Simulation summary

gas-phase protolysis Pt(MeCp)(CH3)3 + CH3OH → Pt(CH3O)(CH3)3 + MeCpH, MeCpH: 1-methylcyclopentadiene by transition-state theory with Eckart tunneling on PBE0-D3(BJ)//ωB97X-D3(BJ) (remark: the same calculation in ωB97M-V missed its lab check on rates) → log10 k at 100 °C (high-pressure limit, k in cm³ molecule⁻¹ s⁻¹) -28.5, log10 k at 200 °C (high-pressure limit, k in cm³ molecule⁻¹ s⁻¹) -24.4, log10 k at 300 °C (high-pressure limit, k in cm³ molecule⁻¹ s⁻¹) -22.5, log10 k at 400 °C (high-pressure limit, k in cm³ molecule⁻¹ s⁻¹) -21.4
AlH2Cp adsorbed on Al/Sc-terminated Al3Sc(111) by detailed balance with unit sticking on optB88-vdW//rev-vdW-DF2 (remark: the same calculation in rev-vdW-DF2 missed its lab check on binding energies; some starts fell apart, so it may be short-lived) → base-10 logarithm of the desorption rate constant in s⁻¹ at 200 °C -0.7, base-10 logarithm of the desorption rate constant in s⁻¹ at 300 °C 2.5, base-10 logarithm of the desorption rate constant in s⁻¹ at 400 °C 4.7
monoclinic HfO2 in P21/c, C on O's site, charge +3, spin 1/2, on the O site with 3 Hf at a mean 2.08 Å, about C1 symmetry, nucleus: C with 2 O at 1.38 to 1.40 Å and 3 Hf at 2.31 to 2.63 Å, part of the defect and with the most spin by PBEsol on HSE06 geometries → ¹³C Fermi contact term a 71.8 MHz, ¹³C anisotropic hyperfine parameter b (A∥ = a + 2b) 52.4 MHz, Voronoi spin population of the atom 0.490 electrons
CH2F2 adsorbed on amorphous SiO2 with 4.1 OH per nm², coverage 0.69 per nm², intact by RPBE-D3//r2SCAN+rVV10 (remark: the same calculation in r2SCAN+rVV10 missed its lab check; one small patch, and a learned potential made the glass; the surface is metastable, as it has a lower form) → energy of adsorption, negative when adsorption is favorable -0.45 eV
the reaction cyclo[CCHCHCHCHCH]* → cyclo[CCCHCHCHCH]* + H* on Ru/Si-terminated CsCl-type RuSi(110) by rev-vdW-DF2 → d$_{TS}$(C-H), breaking bond 1.69 Å, TS imaginary mode frequency with a frozen slab (absolute value) 537 cm-1, Q$_{ads}$^TS (Bader, net) -0.88 e, ZPE(TS) − ZPE(reactant state) -0.15 eV
InGaZnO$_{4}$ (amorphous, quench rate = 3 K/ps), O atom (of a hydroxyl; neighbours Ga at 1.93 Å (which has 4 O), In at 2.25 Å (5 O), Zn at 2.27 Å (4 O); H at 1.018 Å; 1.02 Å from the defect) at interstitial H (charge -1; as a hydroxyl; nearest metals Zn at 2.4 Å, Ga at 2.5 Å, In at 2.6 Å, In at 2.7 Å and Zn at 3.0 Å) by LAK ΔSCF on r2SCAN geometries (remark: a learned potential made the glass; it may ionize in a larger cell; metals trap two of the electrons, and in HSE06 such forms are almost never as stable as charge +1; includes a lasting rearrangement of the glass; without the cell's charged background, about 0.2 eV higher per unit of positive charge) → O 1s core-level binding energy shift relative to the O average in the defect-free film 1.48 eV
pristine Mo(110), reaction Mo(PhEt)2 → Mo(PhEt)* + PhEt* (Mo(PhEt)2 = bis(ethylbenzene)molybdenum), 1.12 nm² cell by rev-vdW-DF2//r2SCAN+rVV10 (remark: r2SCAN+rVV10 missed its lab check on barriers; a higher saddle may lie on the way; a structure isn't fully relaxed; crowded by its periodic images; the saddle may be that of another motion) → transition-state energy relative to the separated reactants -2.90 eV
the gas-phase dissociative electron attachment e⁻ + InH2(SMe) → InH(SMe) + H⁻ by ωB97M-V//ωB97X-D3(BJ) (remark: not checked against measurements) → thermodynamic threshold (T = 0 K) 2.26 eV